Simulation summary

FeIrAl2 (space group I4/mmm) by r²SCAN → DOS(E_F) (with SOC) 0.27 per eV per atom, E_coh (SOC) 5.15 eV per atom
Sc₂TaRh₅B₂ (space group P4/mbm, no. 127) by r²SCAN → DOS(E_F) (with SOC) 0.31 per eV per atom, E_coh (SOC) 6.27 eV per atom
Ca₂IrAl (space group R3m, no. 160) by r²SCAN+rVV10 → DOS(E_F) (with SOC) 0.58 per eV per atom, E_coh (SOC) 4.22 eV per atom
Ba₆SbS₂Br₃ (space group C2/m, no. 12) by r²SCAN+rVV10 → DOS(E_F) (with SOC) 0.35 per eV per atom
Co4Ir3 (space group Immm) by r²SCAN → DOS(E_F) (with SOC) 1.18 per eV per atom, E_coh (SOC) 5.31 eV per atom
Y₅AlBi₂ (space group Pnma, no. 62) by r²SCAN+rVV10 → DOS(E_F) (with SOC) 0.48 per eV per atom
LaY₅Au₆ (space group Cmmm, no. 65) by r²SCAN → DOS(E_F) (with SOC) 0.56 per eV per atom
Mg2NiIr5B2 (space group P4/mbm) by r²SCAN → DOS(E_F) (with SOC) 0.37 per eV per atom, E_coh (SOC) 5.64 eV per atom
TiTaCu (space group P4/nmm, no. 129) by r²SCAN → DOS(E_F) (with SOC) 0.92 per eV per atom, E_coh (SOC) 5.42 eV per atom
Ce3Sn (space group Pm-3m) by r²SCAN → DOS(E_F) (with SOC) 1.51 per eV per atom
RhIn₂Sn (space group Cmcm, no. 63) by r²SCAN → DOS(E_F) (with SOC) 0.34 per eV per atom
NiIr₂InB (space group P4/mmm, no. 123) by r²SCAN → DOS(E_F) (with SOC) 0.26 per eV per atom
V₄IrGaC₂ (space group P6̄m2, no. 187) by r²SCAN → DOS(E_F) (with SOC) 0.50 per eV per atom
Ca₃Rh₉Sn₃Si₂ (space group P6̄2m, no. 189) by r²SCAN → DOS(E_F) (with SOC) 0.36 per eV per atom
MgZr₆Sb₂ (space group P6̄2m, no. 189) by r²SCAN → DOS(E_F) (with SOC) 0.63 per eV per atom
Sr₂Au₄GaSn₃ (space group P4̄m2, no. 115) by r²SCAN → DOS(E_F) (with SOC) 0.38 per eV per atom
Nb₄SnC₂S (space group P6̄m2, no. 187) by r²SCAN → DOS(E_F) (with SOC) 0.38 per eV per atom
HfCu₄Be (space group R3m, no. 160) by r²SCAN → DOS(E_F) (with SOC) 0.07 per eV per atom, E_coh (SOC) 4.42 eV per atom
Tm₅Pt₃ (space group P6₃/mcm, no. 193) by r²SCAN → DOS(E_F) (with SOC) 0.80 per eV per atom
HfZr₄N (space group C2/c, no. 15) by r²SCAN → DOS(E_F) (with SOC) 0.62 per eV per atom, E_coh (SOC) 6.20 eV per atom
Ta₂MnRu₅B₂ (space group P4/mbm, no. 127) by r²SCAN → DOS(E_F) (with SOC) 0.35 per eV per atom, E_coh (SOC) 6.63 eV per atom
MgIrPtGa (space group F-43m) by r²SCAN → DOS(E_F) (with SOC) 0.34 per eV per atom
Pd₆InSb (space group P6̄m2, no. 187) by r²SCAN → DOS(E_F) (with SOC) 0.35 per eV per atom
CrRhTaO₆ (space group P4₂nm, no. 102) by r²SCAN+U → DOS(E_F) (with SOC) 0.08 per eV per atom
TiPt₂Cu (space group I4/mmm, no. 139) by r²SCAN → DOS(E_F) (with SOC) 0.44 per eV per atom, E_coh (SOC) 5.51 eV per atom
SrPtZnGa (space group R3m, no. 160) by r²SCAN → DOS(E_F) (with SOC) 0.40 per eV per atom
PdPt₉Zn₂ (space group P4/mmm, no. 123) by r²SCAN → DOS(E_F) (with SOC) 0.84 per eV per atom
Hf₃NiPd₂Al₃ (space group P6̄2m, no. 189) by r²SCAN → DOS(E_F) (with SOC) 0.25 per eV per atom
V₂MnIr₃ (space group Cmmm, no. 65) by r²SCAN → DOS(E_F) (with SOC) 0.61 per eV per atom, E_coh (SOC) 5.82 eV per atom
Ti₆Ir₅Cu (space group Immm, no. 71) by r²SCAN → DOS(E_F) (with SOC) 0.90 per eV per atom, E_coh (SOC) 6.11 eV per atom
Pd₅Au₆Bi (space group Immm, no. 71) by r²SCAN → DOS(E_F) (with SOC) 0.33 per eV per atom
BaIr₂In₂ (space group I4/mmm, no. 139) by r²SCAN → DOS(E_F) (with SOC) 0.47 per eV per atom